DFT results

| crystal | space group | case | lab value | theory | remark | formation energy [eV/atom] |
|---|---|---|---|---|---|---|
| monoclinic Ba6RhN2 | C2/m | - | - | r2SCAN+rVV10 | - | -0.47 |
| cubic Nb2F5 | Im-3m | - | - | r²SCAN | - | -3.02 |
| Al0.117Ga0.883N | P6_3mc | random mixed crystal | - | r²SCAN | - | -0.77 |
| rhombohedral Sn4P3 | R-3m | - | - | r²SCAN | - | -0.01 |
| Mn2.5Zr2.5Si3 | P6_3/mcm | random mixed crystal | - | r²SCAN | - | -0.50 |
| LaRu2P2 | I4/mmm | - | - | r²SCAN | - | -1.16 |
| SnTe0.233As0.767 | Fm-3m | random mixed crystal | - | r2SCAN+rVV10 | The cell didn't keep the structure that is given, since the atoms of one kind of site moved 0.17 Å together and it was strained by 5%, so its values are those of a distorted form | -0.10 |
| Be0.933Ag0.067Se | F-43m | random mixed crystal | - | r²SCAN | Its Ag was calculated without spin, though such an ion may have a moment. In our three tests the state with spin was the lower, so these values may be a wrong state's | -0.85 |
| monoclinic La2N2Te | C2/c | - | - | r²SCAN | - | -1.53 |
| Gd2Ti0.5Ru1.5O7 | Fd-3m | random mixed crystal | - | r²SCAN | - | -2.69 |
| Pb0.255Sr0.745S | Fm-3m | random alloy | - | r2SCAN+rVV10 | - | -2.02 |
| orthorhombic Zn3O(SO4)2 | Cmcm | - | Zn3O(SO4)2 (phase not stated): formation enthalpy -2320.4 kJ/mol (298 K) | r²SCAN | - | -1.57 |